Ti2Ge3Si (C2221)
functional: PBEsol
bulk modulus: 133 GPa

Bi4As2Se3 (P-3m1)
functional: r2SCAN+D4
density: 7.80 g/cm³
energy above competing phases: 25 meV/atom
states at Fermi level: 0.08 per eV per atom

Rh6CuAl5 (Cmmm)
functional: r2SCAN
density: 8.63 g/cm³
energy above competing phases: -13 meV/atom
cohesive energy: 5.55 eV/atom
states at Fermi level: 0.24 per eV per atom

LaGaTe2(010) (Pmc21)
functional: r2SCAN+rVV10
surface energy: 0.33 J/m2